First-principles data

LaSeF (space group P-6m2) was studied in r2SCAN meta-GGA, where its electrons per atom (filled shells, F 2p) equals 5.4 and its band centre from the valence band top (filled shells, F 2p) equals -5.37 eV.

SrZrO3 (space group P4/mbm) was studied in r2SCAN meta-GGA, where its electrons per atom (filled shells, Zr 4d) equals 1.8, its band centre from the valence band top (filled shells, Zr 4d) equals -2.79 eV, its electrons per atom (filled shells, O 2p) equals 5.1 and its band centre from the valence band top (filled shells, O 2p) equals -1.71 eV.

Within r2SCAN meta-GGA, BaGeF6 (space group R-3m) is found to have an electrons per atom (filled shells, F 2p) of 5.7 and a band centre from the valence band top (filled shells, F 2p) of -1.74 eV.

La3Y2TaN6 (space group C2/m) was studied in r2SCAN meta-GGA, where its electrons per atom (filled shells, La 5d) equals 1.6, its band centre from the Fermi level (filled shells, La 5d) equals -3.03 eV, its electrons per atom (filled shells, La 4f) equals 0.2, its band centre from the Fermi level (filled shells, La 4f) equals -2.62 eV, its electrons per atom (filled shells, Y 4d) equals 1.4 and its band centre from the Fermi level (filled shells, Y 4d) equals -3.29 eV.